Calculations on an ordered alloy with germanium at a site fraction x = 1/8 on the aluminum sublattice of AlN (P6_3mc) (WZ structure, P3m1 Al7GeN8 cell, charge state q = 0, tension ∥ [0001], other σ_ij = 0) with r2SCAN (remark: not checked against measurements; run without spin, though a magnetic state lies lower at the highest stress; earlier instabilities weren't tested) yield an ideal tensile strength (first peak of the true stress) of 31.1 GPa, an engineering tensile strain at the peak stress of 13.8 % and a change in the ideal tensile strength from the pure host's of -27.2 %.
Calculations on Si (Fd-3m) (uniaxial tension along [111] superimposed on a constant hydrostatic pressure of 4 GPa, other stress components relaxed, stress and strain relative to the hydrostatic state) with HSE06 on r2SCAN geometries (remark: not checked against measurements) yield an ideal tensile strength (estimated at r2SCAN's peak strain) of 26.7 GPa.